Computed values

compound	system	functional	remark	initial-state O 1s binding-energy shift (relative to its element's mean in the defect-free film) [eV]	initial-state O 1s binding-energy shift (relative to the same atom without the defect) [eV]
a-InGaZnO4 obtained at a quenching rate of 270 K ps⁻¹	O atom (bonded to 1 Ga and 2 Zn; to 2 Ga and 2 Zn without the defect; 3.25 Å from the defect) at an O vacancy (charge 0; the missing O was bonded to 1 In, 1 Ga and 1 Zn; nearest metals Zn at 1.3 Å, Ga at 2.0 Å, In at 2.4 Å, Ga at 3.2 Å and Ga at 3.5 Å)	r2SCAN	not checked against measurements; a learned potential made the glass; with the core hole its sign may differ	-0.22	-0.16